Formula & Space group & Case & Functional & Work function Φ [eV] \\
\hline
MgGaAl2 & P4/mmm & (112) surface & DFT (r2SCAN) & 4.14 \\
TiSiSb(001) surface & P4/nmm, no. 129 & - & DFT (r2SCAN) & 4.68 \\